* O(2×2)/Ru(0001) surface with hcp-site O at 1/4 ML coverage, Si atom (in C8H20N2Si; bonded to 2 N, and to O and 2 Ru of the surface) of reacted SiH2(NEt2)2 (split into C8H20N2Si (on O and Ru) and 2 × H (on Ru)), coverage 0.57 per nm²: r2SCAN ΔSCF on r2SCAN+rVV10 geometries (remark: its lab check passed, but had no case like this; other products may be lower) core-level Si 2p3/2 binding energy (from the Fermi level, calibrated to one measured line) 100.76 eV